[LAK] SnGe4C in P3m1, #156, neutral germanium monovacancy (V_Ge) (next to 4 Ge), 24-atom host supercell: density of states within about 0.4 eV of the Fermi energy = 0.280 states/eV per atom